Calculated properties

FrNiAlF₆ (Imma, orthorhombic); r2SCAN+U; mean atomic volume 14.4 Å3/atom
MgPt₅Bi (P4/mmm, tetragonal); r2SCAN; reflectance at 450 nm 66 %; reflectance at 550 nm 67 %; reflectance at 633 nm 66 %; reflectance at 650 nm 66 %